Simulation summary

Q: What does r²SCAN give for ScInN2 [P3m1] (4 + 4 superlattice)?
A: The direction-averaged hole mass mh (harmonic mean) is 0.993 m_e.

Task: estimate the GGA-PBE result for PtZrGe [F-43m].
Answer: direction-averaged hole mass mh (harmonic mean) 0.410 m_e

Task: estimate the GGA-PBEsol result for InAlPBr [Pm] (2 + 2 superlattice).
Answer: direction-averaged hole mass mh (harmonic mean) 0.581 m_e

Q: What does GGA-PBE give for YCaRbTe3 [Cmcm]?
A: The direction-averaged hole mass mh (harmonic mean) is 0.878 m_e.

Task: estimate the GGA-PBEsol result for ordered Mg0.5Cd0.5SiP2 [I-4].
Answer: direction-averaged hole mass mh (harmonic mean) 0.335 m_e

Task: estimate the GGA-PBEsol result for ordered YTa0.5Nb0.5O4 [P-1] (2 + 2 superlattice).
Answer: direction-averaged hole mass mh (harmonic mean) 1.775 m_e

Q: What does GGA-PBE give for GaAlIn2Sc2N6 [Cm] (2 + 2 superlattice) (remark: doubtful)?
A: The direction-averaged hole mass mh (harmonic mean) is 1.905 m_e.

Q: What does LDA give for ordered NaBiS1.5Te0.5 [Cm]?
A: The direction-averaged hole mass mh (harmonic mean) is 0.599 m_e.

Q: What does GGA-PBE give for yttrium niobate [P2_1]?
A: The direction-averaged hole mass mh (harmonic mean) is 2.013 m_e.

Q: What does PBEsol+D3(BJ) give for CuAu-ordered Al0.5Ga0.5N (1 + 1 superlattice)?
A: The direction-averaged hole mass mh (harmonic mean) is 0.521 m_e.

Task: estimate the GGA-PBEsol result for AlGaScInO6 [R3] (1 + 1 superlattice).
Answer: direction-averaged hole mass mh (harmonic mean) 1.626 m_e

Task: estimate the WC result for ordered Mg0.25Zn0.25Cd0.5O [P-4m2] (1 + 1 superlattice).
Answer: direction-averaged hole mass mh (harmonic mean) 0.323 m_e, G_Hill 21.92 GPa, Hill-averaged Young's modulus 61.87 GPa, elastic stiffness c11 168.9 GPa, elastic stiffness c12 70.86 GPa and elastic stiffness c13 109.7 GPa

Task: estimate the PBEsol+D3(BJ) result for ordered K0.5Na0.5HO [Pm] (remark: doubtful).
Answer: direction-averaged hole mass mh (harmonic mean) 1.482 m_e

Q: What does GGA-PBE give for ordered K0.25Na0.25Li0.5Cl0.5I0.5 [R3m] (1 + 1 superlattice)?
A: The direction-averaged hole mass mh (harmonic mean) is 0.818 m_e.

Task: estimate the GGA-PBE result for ordered Ga0.5Al0.5Sb0.5As0.5 [Cm] (4 + 4 superlattice).
Answer: direction-averaged hole mass mh (harmonic mean) 0.132 m_e

Q: What does LDA give for CuBa2O2Br [R-3m] (remark: doubtful)?
A: The direction-averaged hole mass mh (harmonic mean) is 4.286 m_e.

Task: estimate the r²SCAN result for InAl3P4 [Amm2].
Answer: direction-averaged hole mass mh (harmonic mean) 0.329 m_e

Q: What does r²SCAN give for ordered HfSi0.5Ge0.5O4 [I-4] (remark: doubtful)?
A: The direction-averaged hole mass mh (harmonic mean) is 1.468 m_e.

Q: What does r2SCAN+rVV10 give for Sn4SSeTe2 [Pm]?
A: The direction-averaged hole mass mh (harmonic mean) is 0.192 m_e.

Task: estimate the GGA-PBEsol result for ZnInPS [R3m].
Answer: direction-averaged hole mass mh (harmonic mean) 0.204 m_e

Task: estimate the PBEsol+D3 result for Al3P2As [Cm].
Answer: direction-averaged hole mass mh (harmonic mean) 0.363 m_e

Task: estimate the GGA-PBEsol result for HfPbN2 [Ima2] (remark: doubtful).
Answer: direction-averaged hole mass mh (harmonic mean) 1.152 m_e

Task: estimate the PW91 result for cristobalite-like germanium diselenide [I-42d].
Answer: direction-averaged hole mass mh (harmonic mean) 0.402 m_e

Task: estimate the GGA-PBEsol result for ordered K0.5Na0.5LiTe [Pccm] (2 + 2 superlattice).
Answer: direction-averaged hole mass mh (harmonic mean) 0.539 m_e